DFT results

optB88-vdW on rev-vdW-DF2 geometries predicts that an ordered monolayer of the alcohol C18H38O (R-OH → RO* + H*, R = octadecyl, H* on a surface anion) on uncoated beta-Ga2O3(010) (4.37 molecules per nm², 3 per cell) (remark: this kind of calculation missed its lab check; such changes were mostly too negative) has a change in work function on coating (the step in the vacuum level, with no band bending) of -1.81 eV.
HSE06 hybrid DFT predicts that a nearest-neighbor V_O–N_O pair in ZrSiO4 [I41/amd, No. 141] (in the lowest form on its migration path) (remark: a rival form or path lies close; not checked against measurements) has a lowest principal value of the elastic dipole (positive if it expands the crystal) (charge -1, Fermi level at the valence band top) of -3.0 eV, a middle principal value of the elastic dipole (positive if it expands the crystal) (charge -1, Fermi level at the valence band top) of 0.1 eV and a highest principal value of the elastic dipole (positive if it expands the crystal) (charge -1, Fermi level at the valence band top) of 0.9 eV.